{"formula": "Si(111) covered by 1 ML F (one per top Si atom)", "case": "etch step (*Si)SiF3 + HF(g) → *SiH + SiF4(g) (HF breaking the last Si-Si back bond; once the site has reacted with 2 F2), 1.15 nm² surface cell", "xc": "r2SCAN+rVV10", "remark": "an adsorbed atom starts beneath the surface", "Si-F separation at the saddle point (bond formed in the reaction) [Å]": 1.93, "Si-H separation at the saddle point (bond formed in the reaction) [Å]": 1.98, "interatomic F-H distance in the activated complex (bond cleaved by the reaction) [Å]": 1.07, "r‡(Si-Si), bond cleaved in the reaction [Å]": 2.73, "lower bound on ν‡, the imaginary frequency at the saddle point [cm-1]": 555}
{"formula": "α-quartz SiO2(0001) with 9.7 × 10¹⁴ F atoms/cm²", "case": "etch step (*O)2SiF2 + CHF3(g) → (*O)SiF3 + *OCHF2 (CHF3 breaking the Si-O back bond), 1.44 nm² surface cell", "xc": "r2SCAN+rVV10", "Si-F distance at the transition state (a bond that the reaction forms) [Å]": 1.66, "O-C distance at the transition state (a bond that the reaction forms) [Å]": 2.27, "fluorine–carbon separation in the transition state for the bond that breaks [Å]": 2.48, "silicon–oxygen separation in the transition state for the bond that breaks [Å]": 1.74}
{"formula": "(2×1)-reconstructed Si0.5Ge0.5(100) surface with each dimer atom terminated by one hydrogen atom", "case": "etch step (*Si)SiF3 + HF(g) → *SiH + SiF4(g) (HF breaking the last Si-Si back bond; once the site has reacted with 2 HF), on the Si atom starting with three Si–F bonds (1.58, 1.59, 1.59 Å) and one Si–Si bond (2.33 Å), rupture of the 2.33 Å bond, 1.22 nm² per cell", "xc": "r2SCAN+rVV10", "remark": "one random arrangement of the alloy", "Si-F distance at the transition state (a bond that the reaction forms) [Å]": 1.90, "Si-H distance at the transition state (a bond that the reaction forms) [Å]": 1.84, "fluorine–hydrogen separation in the transition state for the bond that breaks [Å]": 1.18, "scissile Si–Si bond length in the transition-state geometry [Å]": 2.54, "ν_imag(TS) (lower bound) [cm-1]": 989}
{"formula": "β-Si3N4(0001) surface with 6.0 OH groups and 6.0 NH groups per nm²", "case": "etch step (*N)2(*NH)Si(OH) + HF(g) → (*N)2(*NH)SiF + H2O(g) (HF replacing OH, with a neighbouring group of the surface as the proton's relay), 1.50 nm² surface cell", "xc": "r2SCAN+rVV10", "remark": "the saddle covers only a later part of the step; the surface is metastable, as it has a lower form", "Si-F distance at the transition state (a bond that the reaction forms) [Å]": 1.70, "N-H distance at the transition state (a bond that the reaction forms) [Å]": 1.03, "O-H distance at the transition state (a bond that the reaction forms) [Å]": 1.04, "fluorine–hydrogen separation in the transition state for the bond that breaks [Å]": 3.10, "nitrogen–hydrogen separation in the transition state for the bond that breaks [Å]": 1.56, "silicon–oxygen separation in the transition state for the bond that breaks [Å]": 2.08}